Calculated properties

hydroxylated monoclinic ZrO2(-111), with 4.5 bridging OH per nm², surface Zr atom (bonded to 6 O, and to O of the adsorbate; 1.6 Å below the adsorbate-free surface's top heavy atom) beside reacted BuPO3H2 (split into C4H10O3P (on Zr) and H (on O)), coverage 0.75 per nm²
functional: r2SCAN+rVV10
remark: other products may be lower
shortest bond length Zr-O: 2.01 Å
longest bond length Zr-O: 2.30 Å
bond length Zr-O (to the adsorbate): 2.52 Å